DFT results

A surface Ru atom (bonded to 9 Ru, and to N of the adsorbate; 0.1 Å above the adsorbate-free surface's top heavy atom) beside intact adsorbed tBuNH2 on bare Ru(0001) (coverage 0.99 per nm²) was studied in r2SCAN on r2SCAN+rVV10 geometries, where its Bader atomic charge q(Ru) in the electronic ground state equals 0.10 e and its final-state Bader charge of Ru, including the core-hole charge equals -0.18 e.